DFT results

crystal & symmetry & case & functional & ΔE$_{sub}$ [eV] \\
\hline
TaBiO$_{4}$ & P$\bar{1}$ & Ru incorporated on the Bi sublattice ($\mathrm{Ru_{Bi}}$) (site 2 of 2), 1 in 4 & PBEsol & 3.7 \\
CaMnF6 & R-3 & Cu substituting for Ca, 1 in 4 & r2SCAN+rVV10 & 8.1 \\
Mg5ZnO6 & P-3m1 & In substituting for Zn, 1 in 4 & MACE-MPA-0 (machine-learned potential) & 1.7 \\
beta-MoMgO$_{4}$ & C2/m & Ni incorporated on the Mo sublattice ($\mathrm{Ni_{Mo}}$) (site 2 of 2), 1 in 4 & PBEsol & 9.7 \\